DFT results

Crystal; Symmetry; Case; Method; Remark; Result
non-crystalline HfO2 carrying 6.7 fluorine atoms per nm² of surface; -; "surface F atom (bonded to Hf; 1.8 Å below the adsorbate-free surface's top heavy atom) beside intact adsorbed Mo(CO)6, coverage = 0.84/nm2"; r²SCAN ΔSCF on r²SCAN+rVV10 geometries; "its lab check passed, but had no case like this; one small patch, and a learned potential made the glass; the surface is metastable, as it has a lower form"; core-level F 1s binding energy (from the vacuum level of the adsorbate-free surface, calibrated to one measured line) 690.31 eV
bilayer of GaSe-type GaInSe2 (Se-In-Ga-Se from the bottom) on ZrSe2 in AbC AbbA stacking; -; registry given bottom first, anions in caps, strained to a shared lattice constant a; rev-vdW-DF2; "not checked against measurements; sensitive to the choice of valence shells"; interlayer spacing between the facing atomic planes 3.013 Å
zinc-blende ZnSe; F-43m; complex formed by a Li substitutional on Zn and a Li substitutional on Zn, charge 0, Cs symmetry, local vibrational mode: the highest of 4; RPBE at r²SCAN's lattice; -; harmonic wavenumber (64-site cell, one k-point) 527 cm-1
the reaction CH3CH2I* → CH2CH2I* + H* on Ru(0001) precovered with 4.9 I per nm²; -; 1.02 nm² cell; harmonic transition-state theory on RPBE//rev-vdW-DF2; an adsorbed state may be short-lived; log10 of the backward rate constant in s⁻¹ (300 °C, per site at unit coverages) 8.5
wurtzite ZnO; P63mc; Ag on Zn's site next to a vacancy of Zn, charge 0, spin 1/2, about Cs symmetry, nucleus: Zn with 4 O at 1.96 to 1.98 Å, 4.39 Å from the atom with the most spin, mean of 2 alike; HSE06 hybrid DFT; the isotropic part lacks core polarization; "isotropic ⁶⁷Zn hyperfine coupling a -1.45 MHz; axial ⁶⁷Zn hyperfine coupling b (A∥ = a + 2b) 0.18 MHz"
wurtzite BeO; P63mc; vacancy of Be next to interstitial H, charge -1, Cs symmetry, local vibrational mode: the 2nd highest of 3, a bend or wag of H across its bond to O; r2SCAN meta-GGA; may lie within the host's longitudinal optical band; "share of the mode's kinetic energy (on the defect's H) 0.56; share of the mode's kinetic energy (on an O 1.00 Å from the defect's H) 0.05; angle of the motion from the c axis (for the defect's H) 19 degrees"
aqueous-phase scission of the niobium–oxygen bond in NbO(OH)2-ONbO(OH)2 (a molecular model for Nb2O5) by the HF2⁻ ion; -; 3 additional explicit waters, etchant concentration 1 mol L⁻¹, via initial coordination of the entering ligand to the metal, not the lowest route located; ωB97M-V/SMD//B3LYP-D4; "this method missed its lab check; rough, as a constrained structure stands in for a saddle; the metal has fewer neighbors than in many solids, so may react far more easily than its film; the metal may hold too few waters; ωB97M-V's barriers on metals are below measured ones; forms with a further bridge, which can be much lower, were left out"; Gibbs energy barrier at 25 °C (largest rise from the reactants or any minimum reached first) 58.7 kJ/mol
polar o-HfO2 with 12.5% of the cations replaced by Ti; -; film orientation (001), biaxial strain -2%, one Hf28Ti4O64 SQS, switching path: uniform, via Pbcm, oxygen through the cation planes; HSE06 on r²SCAN+rVV10 geometries; -; theoretical band gap (at the transition state) 4.68 eV
As substituting on the Si site at the (211) twin interface in C11b-type MoSi2; -; solute coverage of one atom per 0.85 nm²; r2SCAN meta-GGA; not checked against measurements; segregation energy from a substitutional site in bulk MoSi2 (negative if bound) (most stable site) -0.44 eV
elementary step cyclo[C(CH2CH3)(SiI)CHCHCHCH]* → cyclo[C(CH2CH3)(Si)CHCHCHCH]* + I* on NiSi(010) with mixed Ni/Si termination (lattice setting b < a < c); -; -; harmonic transition-state theory on optB88-vdW//rev-vdW-DF2; "the same calculation in rev-vdW-DF2 missed its lab check on barriers; the saddle has no imaginary mode on a rigid slab"; "log10 of the forward rate constant in s⁻¹ (200 °C) 12.1; log10 of the forward rate constant in s⁻¹ (300 °C) 12.1; log10 of the forward rate constant in s⁻¹ (400 °C) 12.1; log10 of the backward rate constant in s⁻¹ (300 °C, per site at unit coverages) 11.6"
4H-SiC; -; complex formed by a B substitutional on C and a Cl substitutional on C, 4H polytype, charge -1, C1 symmetry, local vibrational mode: the only one, mainly a stretch of Si-B; PBEsol at r²SCAN's lattice; may lie within the host's longitudinal optical band; harmonic wavenumber 961 cm-1
6-cation-layer unsupported (101) slab of anatase TiO2 (space group I41/amd); -; (2×1) slab cell, clean, 2 Nd-for-Ti substitution and 1 V_O per 39 Å² surface unit cell, dopants at the slab centre; r²SCAN+rVV10; not checked against measurements; "mean effective coordination number of Nd 6.4; mean bond length of Nd 2.451 Å; mean Bader charge of Nd 2.24 e; shortest distance from Nd to Nd 3.76 Å; shortest distance from Nd to O vacancy 2.24 Å; mean change in the bond vectors far from the dopants 0.05 Å"
free-standing 2H-MoTe2 monolayer with Nb at the Te site; -; -; HSE06 hybrid DFT; "the defect holds the carrier little better than the perfect sheet does; such values missed their lab check"; "transition level above valence band (-1/-2) 1.89 eV; transition level below conduction band (-1/-2) -0.32 eV; transition level relative to the vacuum level (-1/-2) -3.32 eV"
In-Ga-Zn oxide (amorphous, 1:1:2 metal atomic ratio); -; "In atom (with a share of the trapped electrons; neighbours O at 2.11 and 2.16 Å; nearest metal Ga at 3.18 Å; 2.97 Å from the defect) at interstitial H (charge -1; as a hydroxyl; nearest metals Ga at 2.3 Å, Zn at 2.4 Å, In at 3.0 Å, Ga at 3.1 Å and In at 3.1 Å)"; r2SCAN meta-GGA; "such values missed their lab check, which had only other elements; a learned potential made the glass; it may ionize in a larger cell; metals trap two of the electrons, and in HSE06 such forms are almost never as stable as charge +1; the sign means little, as η is near 1"; "quadrupole coupling C_Q of ¹¹⁵In 424 MHz; field-gradient asymmetry η 0.92"
AlAs (F-43m) with a substitutional tellurium concentration of 1.4×10²¹ cm⁻³ (6.25% of the arsenic sublattice); -; non-SOC calculation, ordered array of neutral impurities, host at its undoped r2SCAN lattice constants; LAK on r²SCAN geometries; not checked against measurements; "band velocity relative to the undoped band's (corrected for the array's band folding, at the Fermi surface) 1.01; spectral weight kept by the unfolded band (at the Fermi surface) 97 %; share of the band on Te (at the Fermi surface) 5.4 %; share of the band on the replaced atom before doping (at the Fermi surface) 2.2 %"
PtSSe (S-Pt-Se from the bottom) on ZrS2 bilayer in AbC BcA stacking; -; registry given bottom first, anions in caps, strained to a shared lattice constant a; optB86b-vdW; not checked against measurements; "valence band maximum relative to the vacuum above -5.553 eV; conduction band minimum relative to the vacuum above -4.762 eV"
surface reaction (CH3)2NNH2(ads) → N(CH3)2(ads) + NH2(ads) on PF3-covered Rh(111) (3.0 PF3 per nm²); -; cell cross-section 1.01 nm^2; harmonic transition-state theory on r²SCAN+rVV10//rev-vdW-DF2; "the same calculation in rev-vdW-DF2 missed its lab check on clean surfaces' barriers; the layer rearranges into a higher form than its reference, and a lower one may exist; any barrier to entering the layer is left out; the slab's lower magnetic state isn't used; may be too fast, as any rise to the separated fragments isn't counted"; log10 of the reaction probability per collision from the gas (300 °C, if the layer doesn't block it) 0.0
indium interstitial in amorphous TiO2; -; defect charge +3, EF at mid-gap, mean over cells (lowest-energy site in each); r2SCAN meta-GGA; "not checked against measurements; a learned potential made the glass"; "solution energy (against bulk In) -3.28 eV; solution energy (against a free In atom) -5.68 eV"
substitutional F on the O site in an a-HfO2/a-SiO2 stack between TiN(001) electrodes with an excess of 1.7 O per nm²; -; 7.5 Å from the electrode's outer plane at interface 1 (with the amorphous HfO2), in the amorphous HfO2, at a site bonded to 3 Hf, 8.6×10¹³ per cm²; LAK; "one site in one model; includes a wider rearrangement of the stack; not checked against measurements"; formation energy at the electrode's Fermi level (against F2 molecules and O2 molecules) 1.40 eV
the reaction AlH(CH3)I* → AlHI* + CH3* on Al/Cu-terminated θ-CuAl2(101); -; -; rev-vdW-DF2; this method missed its lab check; "activation barrier from the adsorbed reactant 0.67 eV; energy of the transition state relative to the gas-phase reactant -0.98 eV"
aniline adsorbed on bare amorphous Al2O3; -; non-dissociative adsorption, θ = 0.90 nm⁻²; r²SCAN+rVV10; one small patch, and a learned potential made the glass; "deformation energy of the surface 0.30 eV; deformation energy of the adsorbate 0.07 eV; interaction energy of the deformed adsorbate and surface -2.17 eV; nonlocal dispersion term of the adsorption energy -0.38 eV"
Si(110), with one H on each top Si atom; -; etch step (*Si)(*SiH)2Si• + CF3I(g) → (*Si)(*SiH)2SiI + CF3(g) (the dangling bond taking I from CF3I), 1.25 nm² cell; r²SCAN+rVV10; the saddle may be that of another motion; "change in the cell's outward dipole (at the transition state, from the surface before the step) 0.01 e Å; Hirshfeld charge of the reacting Si atom (at the transition state) 0.01 e; Hirshfeld charge of the reacting C atom (at the transition state) 0.26 e; Hirshfeld charge of the reacting I atom (at the transition state) 0.07 e"
cubic Al2Sc; Fd-3m; free-standing 2.84 nm thick (111) film, 25 atomic planes, Al termination top and bottom, bulk-truncated d12(Al–Sc) = 1.64 Å, 300 K, I ∥ [1-21]; r2SCAN meta-GGA; not checked against measurements; "ballistic conductance per width 15.3 G₀/nm; ballistic conductance per cross-sectional area 0.418 ×10¹⁵ S/m²; ratio to the bulk's ballistic conductance per area 0.764; ratio to the bulk's conductivity (at the same constant relaxation time) 0.632"
nickel interstitial in amorphous WO3; -; +2 charge state, average over supercells; r²SCAN+rVV10 on r²SCAN geometries; "not checked against measurements; a learned potential made the glass"; barrier to migrate 10 Å from its lowest site 2.00 eV